HSE06 ΔSCF on r2SCAN+rVV10 geometries predicts that a C atom (bonded to H and 2 C; one of 5 alike) of intact adsorbed aniline on β-Si₃N₄ (101̄0) surface without adsorbates (coverage 0.76 per nm²) (remark: its lab check passed, but had no case like this; at best metastable, as a reacted form is lower; a bond of the surface opens; less sure, as electrons probably drifted into a level that the hole pulls down) has a C 1s binding energy (referenced to the vacuum level of the adsorbate-free surface, calibrated to one measured line) of 291.59 eV. HSE06 ΔSCF on r2SCAN+rVV10 geometries predicts that a C atom (in C3NiO3; bonded to O and Ni; one of 3 alike) of the adsorbed product of the step Ni(CO)4 → Ni(CO)3* + CO on silanol-terminated SiO₂ (α-cristobalite, (101) face) with 4.9 single ≡Si–OH sites per nm² (coverage 0.61 per nm²) (remark: its lab check passed, but had no case like this; the product may have lower forms; less sure, as electrons probably drifted into a level that the hole pulls down) has a C 1s binding energy (referenced to the vacuum level of the adsorbate-free surface, calibrated to one measured line) of 293.31 eV.